Computed values

Selenium-site iridium in β-InSe (P63/mmc) (1 in 16) was studied in mBEEF, where its largest single-site spin moment (m_max) equals 0.294 Bohr magnetons.
Within DFT-HSE06, V3CrSnTe8 (R3m) is found to have a largest single-site spin moment (m_max) of 3.458 Bohr magnetons.
Within HISS, the (100) surface plane of orthorhombic EuHfS3 (Pnma) (14.1 Å film) is found to have a largest single-site spin moment (m_max) of 6.921 Bohr magnetons.
Within DFT-r2SCAN, copper-site lithium in tetragonal Cu6MnO8 (I4/mmm) (1 in 12) (remark: doubtful: the result may have an error that comes from the set-up or the analysis) is found to have a largest single-site spin moment (m_max) of 3.471 Bohr magnetons.
A neutral tantalum antisite on the lithium site in cubic LiTaIrAl (F-43m) (32-atom cell) was studied in DFT (LDA), where its largest single-site spin moment (m_max) equals 0.007 Bohr magnetons.
Within r2SCAN+rVV10, the (110) surface plane of Cs2AgFeCl6 double perovskite (14.3 Å film) (remark: not the ground state) is found to have a largest single-site spin moment (m_max) of 4.027 Bohr magnetons.
Within HISS, LiCu3MnSe4 (P-43m) is found to have a largest single-site spin moment (m_max) of 4.187 Bohr magnetons.
The (11-20) surface plane of rhombohedral RbNdS2 (R-3m) (4.1 Å film) was studied in DFT-r2SCAN, where its largest single-site spin moment (m_max) equals 2.715 Bohr magnetons.
TmSeO3Cl (Pnma) was studied in HISS, where its largest single-site spin moment (m_max) equals 1.971 Bohr magnetons.
Within optB86b-vdW+SOC, the (101) surface plane of tetragonal Mg2TiAu3 (P4/mmm) (6.0 Å film) is found to have a largest single-site spin moment (m_max) of 0.766 Bohr magnetons and a maximum on-site orbital magnetic moment (absolute value) of 0.006 Bohr magnetons.
Within r2SCAN+rVV10, cubic Sr2ZrMnO6 (Fm-3m) (remark: not the ground state) is found to have a largest single-site spin moment (m_max) of 2.584 Bohr magnetons.
trigonal NaTl2CrCl6 (P-3m1) was studied in r2SCAN+rVV10, where its largest single-site spin moment (m_max) equals 2.814 Bohr magnetons.
Within vdW-DF2, trigonal KFeMo2O8 (P-3m1) is found to have a largest single-site spin moment (m_max) of 3.981 Bohr magnetons.
Within DFT-r2SCAN, a (11-20) film of BaMoF6 (about 11 Å thick (on the ordered crystal's own axes), with H for the outermost F) is found to have a largest single-site spin moment (m_max) of 1.241 Bohr magnetons.
The neutral arsenic vacancy (next to 3 Al and 1 Ga) in trigonal GaAl3PAs3 (P3m1) (32-atom cell) was studied in TASK, where its largest single-site spin moment (m_max) equals 0.114 Bohr magnetons.
Within DFT-HSE06, oxygen-site hydrogen (3-fold site) in monoclinic YSeO3F (P21/c) (1 in 12) (remark: doubtful: the result may have an error that comes from the set-up or the analysis) is found to have a largest single-site spin moment (m_max) of 0.190 Bohr magnetons.